Simulation summary

1. interstitial O near the interface of SiO2 on Si(001) under 1.5% biaxial compression, 0.1 Å into the Si from interface 1, bonded to 2 Si at charge 0, bonded to 2 Si at charge -2: r2SCAN (remark: one site in one model; its rebonding leaves an atom further out short of a bond; the same calculation in HSE06 missed its lab check) U_eff = E(q+1) + E(q−1) − 2E(q) at q = -1 -2.56 eV
2. Zn on Hf's site near the interface of amorphous HfO2 on amorphous InGaZn4O7, 1.0 Å into the amorphous HfO2 from interface 2, at a site bonded to 7 O: TASK (remark: one site in one model; includes a wider rearrangement of the stack; involves a charge at which the stack's own anions bond to each other; the same calculation in HSE06 missed its lab check) U_eff = E(q+1) + E(q−1) − 2E(q) at q = 0 0.57 eV
3. an O vacancy near the interface of SiO2 on Ge(001), 2.8 Å into the amorphous SiO2 from interface 2, at a site bonded to 2 Si: TASK (remark: one site in one model; not converged with the cell's size; the same calculation in HSE06 missed its lab check) U_eff = E(q+1) + E(q−1) − 2E(q) at q = +1 -1.40 eV
4. nitrogen incorporated in place of oxygen in an amorphous oxide of In, Ga and Zn in the atomic ratio 3:1:1, O site, original bond lengths 1.92 Å (Zn), 2.06 Å (In), 2.08 Å (In): r2SCAN (remark: a learned potential made the glass; not checked against measurements, and a related check on crystals missed; a single hole may be bound too weakly; one site in one model; includes a lasting rearrangement of the glass) effective correlation energy U -0.14 eV
5. Ge monovacancy in the vicinity of the Si0.75Ge0.25(110)/SiO2 interface with Si0.75Ge0.25 epitaxially strained to Si, distance into Si0.75Ge0.25 from interface 1: 6.8 Å, first coordination shell of 1 Ge and 3 Si: HISS (remark: one site in one model; a nearby site is lower; a lower state of another sort isn't counted; the same calculation in HSE06 missed its lab check) U_eff = E(q+1) + E(q−1) − 2E(q) at q = -1 0.20 eV
6. oxygen vacancy (V_O) close to the interface between amorphous La2O3 and amorphous HfO2, 2.3 Å from interface 1 in a-La2O3, coordinated by 4 La: HSE06 (remark: one site in one model; includes a wider rearrangement of the stack; a lower structure may be missing; this method missed its lab check) U_eff = E(q+1) + E(q−1) − 2E(q) at q = +1 -0.10 eV
7. Ga vacancy near the pseudomorphic Al0.25Ga0.75N/GaN(0001) interface, GaN (000-1) N-face against Al0.25Ga0.75N, interface 2, 3.5 Å into Al0.25Ga0.75N, site bonded to 4 N: TASK (remark: one site in one model; a broken-symmetry spin state; the same calculation in HSE06 missed its lab check) U_eff = E(q+1) + E(q−1) − 2E(q) at q = 0 0.87 eV
8. H_i near HfO2/Ga-terminated GaAs(001), 0.1 Å into the amorphous HfO2 from interface 2, the lower cation-terminated (001) face of GaAs against HfO2, bonded to 1 O at charge +1, bonded to 1 Ga + 1 Hf at charge -1: TASK (remark: one site in one model; the H stays a proton, with its electrons on the stack's own atoms; the same calculation in HSE06 missed its lab check) U_eff = E(q+1) + E(q−1) − 2E(q) at q = 0 -1.11 eV
9. N vacancy near the interface of SiO2 on Si3N4 (model 2), 2.2 Å from interface 2 in a-Si3N4, coordinated by 3 Si: HSE06 (remark: one site in one model; this method missed its lab check) U_eff = E(q+1) + E(q−1) − 2E(q) at q = 0 -0.49 eV, U_eff = E(q+1) + E(q−1) − 2E(q) at q = -1 1.94 eV
10. V_N near the Si3N4/GaN(1-100) interface, 6.3 Å from the interface 2 plane, in GaN, coordinated to 4 Ga: HISS (remark: one site in one model; the same calculation in HSE06 missed its lab check) U_eff = E(q+1) + E(q−1) − 2E(q) at q = 0 0.08 eV
11. Zn on Hf's site near the interface of amorphous HfO2 on amorphous InGa3Zn2O8, 1.3 Å into the amorphous HfO2 from interface 2, at a site bonded to 6 O: HSE06 (remark: one site in one model; involves a charge at which the stack's own anions bond to each other; not converged with the cell's size; a broken-symmetry spin state; this method missed its lab check) U_eff = E(q+1) + E(q−1) − 2E(q) at q = +1 -2.03 eV
12. an Al vacancy near the interface of Si3N4 on the polar faces of Al0.25Ga0.75N, 5.8 Å into the Al0.25Ga0.75N from interface 1, the metal face, (0001), of Al0.25Ga0.75N against Si3N4, at a site bonded to 4 N: TASK (remark: one site in one model; a broken-symmetry spin state; the same calculation in HSE06 missed its lab check) U_eff = E(q+1) + E(q−1) − 2E(q) at q = 0 0.96 eV
13. Si on C's site near the interface of nitrided SiO2 on the polar faces of 4H-SiC, 3.1 Å into the 4H-SiC from interface 2, the C face, (000-1), of 4H-SiC against nitrided SiO2, at a site bonded to 4 Si: HSE06 (remark: one site in one model; this method missed its lab check) U_eff = E(q+1) + E(q−1) − 2E(q) at q = -1 -0.58 eV
14. an Al vacancy near the interface of pseudomorphic Al0.5Ga0.5N on GaN(0001), 1.0 Å into the Al0.5Ga0.5N from interface 2, the N face, (000-1), of GaN against Al0.5Ga0.5N, at a site bonded to 4 N: TASK (remark: one site in one model; the defect moves or rebonds away from this site; not converged with the cell's size; a broken-symmetry spin state; the same calculation in HSE06 missed its lab check) U_eff = E(q+1) + E(q−1) − 2E(q) at q = +2 -0.76 eV
15. Al vacancy near the interface of SiO2 on the polar faces of Al0.25Ga0.75N, 0.6 Å into the Al0.25Ga0.75N from interface 1, the metal face, (0001), of Al0.25Ga0.75N against SiO2, at a site bonded to 3 N + 1 O: HSE06 (remark: one site in one model; includes a wider rearrangement of the stack; the defect moves or rebonds away from this site; not converged with the cell's size; this method missed its lab check) U_eff = E(q+1) + E(q−1) − 2E(q) at q = +2 0.52 eV
16. Zn substituting for Si near the a-SiO2/a-InGaZnO4 interface, 1.1 Å from interface 1 in a-SiO2, coordinated by 4 O: r2SCAN (remark: one site in one model; includes a wider rearrangement of the stack; involves a charge at which the stack's own anions bond to each other; not converged with the cell's size; the same calculation in HSE06 missed its lab check) U_eff = E(q+1) + E(q−1) − 2E(q) at q = 0 0.08 eV, U_eff = E(q+1) + E(q−1) − 2E(q) at q = -1 0.49 eV
17. interstitial oxygen in amorphous gallium zinc oxide (Ga:Zn = 2:1), at a site where it rests at charge 0 as a peroxide ion, with O bonded to Ga at 1.95 Å, Zn at 2.03 Å, Ga at 2.03 Å, and O bonded to Ga at 1.99 Å, Zn at 2.22 Å: HSE06 (remark: a learned potential made the glass; not checked against measurements, and a related check on crystals missed; a single hole may be bound too weakly; one site in one model; includes a lasting rearrangement of the glass; a lower form of another sort isn't counted) effective correlation energy U -1.28 eV
18. O interstitial near the amorphous Al2O3/amorphous In3GaZn2O8 interface, 2.9 Å into the amorphous Al2O3 layer from interface #2, charge-+2 geometry bonded to 2 Al + 1 In, charge--2 geometry bonded to 2 Al + 1 Zn: HISS (remark: one site in one model; includes a wider rearrangement of the stack; the defect moves or rebonds away from this site; its depth differs with its charge; the same calculation in HSE06 missed its lab check) U_eff = E(q+1) + E(q−1) − 2E(q) at q = +1 0.32 eV
19. near-interface H interstitial in the o-HfO2(100)/a-SiO2 stack, amorphous SiO2 layer, 2.8 Å away from interface 2, bonded to 1 oxygen when the charge is +1, and to 1 hafnium and 1 silicon when it is -1: HSE06 (remark: one site in one model; its depth differs with its charge; this method missed its lab check) U_eff = E(q+1) + E(q−1) − 2E(q) at q = 0 -3.91 eV
20. O vacancy near the interface of amorphous Al2O3 on monolayer MoS2, 3.7 Å from interface 1 in a-Al2O3, coordinated by 3 Al: HSE06+D3(BJ) (remark: one site in one model; includes a wider rearrangement of the stack; the defect moves or rebonds away from this site; not converged with the cell's size; a lower structure may be missing; this method missed its lab check) U_eff = E(q+1) + E(q−1) − 2E(q) at q = +1 -1.32 eV
21. Se vacancy near the amorphous Al2O3/monolayer WSe2 interface, 1.6 Å deep in single-layer WSe2 (interface 1), W-coordinated site, CN = 3: r2SCAN+rVV10 (remark: one site in one model; includes a wider rearrangement of the stack; the same calculation in HSE06 missed its lab check) U_eff = E(q+1) + E(q−1) − 2E(q) at q = -1 0.60 eV
22. V_O near the Al2SiO5/GaN(0001) interface, GaN(000-1) N-face/amorphous Al2SiO5, interface 2, 3.7 Å into the Al2SiO5, site with 1 Al + 1 Si nearest neighbours: HISS (remark: one site in one model; includes a wider rearrangement of the stack; not converged with the cell's size; a lower structure may be missing; the same calculation in HSE06 missed its lab check) U_eff = E(q+1) + E(q−1) − 2E(q) at q = +1 -0.65 eV
23. single Si vacancy in the near-interface region of HfO2 on (001)-oriented Si, 1.6 Å into the Si from interface 2, the lower (001) face of Si against HfO2, at a site bonded to 4 Si: HSE06 (remark: one site in one model; a nearby site is lower; a lower state of another sort isn't counted; the defect moves or rebonds away from this site; includes a wider rearrangement of the stack; not converged with the cell's size; this method missed its lab check) U_eff = E(q+1) + E(q−1) − 2E(q) at q = +1 1.08 eV
24. interstitial O near the interface of amorphous HfO2 on monolayer MoS2, 5.5 Å into the amorphous HfO2 from interface 1, bonded to 1 Hf + 1 O at charge +1, bonded to 3 Hf at charge -2: HISS (remark: one site in one model; includes a wider rearrangement of the stack; the defect moves or rebonds away from this site; its depth differs with its charge; the same calculation in HSE06 missed its lab check) U_eff = E(q+1) + E(q−1) − 2E(q) at q = 0 1.57 eV, U_eff = E(q+1) + E(q−1) − 2E(q) at q = -1 -0.50 eV
25. missing indium atom near the interface of In0.5Ga0.5As coherently grown on InP(001), 3.7 Å from the interface 1 plane, in InP, coordinated to 4 P: r2SCAN (remark: one site in one model; the defect moves or rebonds away from this site; not converged with the cell's size; the same calculation in HSE06 missed its lab check) U_eff = E(q+1) + E(q−1) − 2E(q) at q = 0 0.04 eV, U_eff = E(q+1) + E(q−1) − 2E(q) at q = -1 -0.32 eV, U_eff = E(q+1) + E(q−1) − 2E(q) at q = -2 0.13 eV
26. single Ge vacancy in the near-interface region of GeO2 on (001)-oriented Ge, 0.9 Å into the Ge from interface 1, at a site bonded to 2 Ge + 2 O: r2SCAN (remark: one site in one model; the defect moves or rebonds away from this site; includes a wider rearrangement of the stack; not converged with the cell's size; the same calculation in HSE06 missed its lab check) U_eff = E(q+1) + E(q−1) − 2E(q) at q = -3 -0.03 eV
27. N substituting for O near the a-Al2O3/a-InGaZnO4 interface, 6.6 Å from interface 2 in a-InGaZnO4, coordinated by 2 Ga, 1 In and 1 Zn: r2SCAN (remark: one site in one model; includes a wider rearrangement of the stack; not converged with the cell's size; an unsure charge correction; its depth differs with its charge; the same calculation in HSE06 missed its lab check) U_eff = E(q+1) + E(q−1) − 2E(q) at q = +3 -0.52 eV, U_eff = E(q+1) + E(q−1) − 2E(q) at q = +2 -0.08 eV, U_eff = E(q+1) + E(q−1) − 2E(q) at q = +1 -0.43 eV
28. near-interfacial H_i defect in a heterostructure of HfO2/SiO2 on Si0.75Ge0.25(001) epitaxially strained to Si, 3.7 Å into the Si0.75Ge0.25 from interface 1, the upper (001) face of Si0.75Ge0.25 against SiO2, bonded to 2 Si at charge +1, bonded to 1 Si at charge -1: HISS (remark: one site in one model; the same calculation in HSE06 missed its lab check) U_eff = E(q+1) + E(q−1) − 2E(q) at q = 0 0.09 eV
29. In_As near the HfO2/In-terminated InAs(001) interface, 1.1 Å into the InAs from interface 2, the lower cation-terminated (001) face of InAs against HfO2, at a site bonded to 4 In: TASK (remark: one site in one model; includes a wider rearrangement of the stack; not converged with the cell's size; the same calculation in HSE06 missed its lab check) U_eff = E(q+1) + E(q−1) − 2E(q) at q = +3 -0.81 eV
30. N on O's site near the interface of Al2O3 on Al0.25Ga0.75N(0001), 2.9 Å into the amorphous Al2O3 from interface 2, the N face, (000-1), of Al0.25Ga0.75N against Al2O3, at a site bonded to 3 Al: HSE06 (remark: one site in one model; its depth differs with its charge; this method missed its lab check) U_eff = E(q+1) + E(q−1) − 2E(q) at q = 0 1.58 eV
31. oxygen vacancy (V_O) close to the interface between amorphous La2O3 and amorphous SiO2, 5.8 Å from interface 2 in a-SiO2, coordinated by 2 Si: TASK (remark: one site in one model; includes a wider rearrangement of the stack; not converged with the cell's size; an unsure charge correction; the same calculation in HSE06 missed its lab check) U_eff = E(q+1) + E(q−1) − 2E(q) at q = +1 -3.61 eV
32. interstitial O near the interface of amorphous HfO2 on amorphous Al2O3, 0.9 Å into the amorphous HfO2 from interface 1, bonded to 1 Hf + 1 O at charge +2, bonded to 2 Al + 1 Hf at charge -2: r2SCAN (remark: one site in one model; includes a wider rearrangement of the stack; not converged with the cell's size; the same calculation in HSE06 missed its lab check) U_eff = E(q+1) + E(q−1) − 2E(q) at q = +1 0.54 eV